{"compound": "AgAuTeS3", "space_group": "P2_1/m", "method": "r2SCAN", "density [g cm⁻³]": 6.27, "E_hull (compound itself excluded from the hull) [meV per atom]": 21, "crystal binding energy relative to isolated atoms [eV/atom]": 2.96}
{"compound": "silicon diselenide", "space_group": "I-43m", "system": "(111) slab", "method": "r2SCAN", "specific surface energy [J/m²]": 0.4}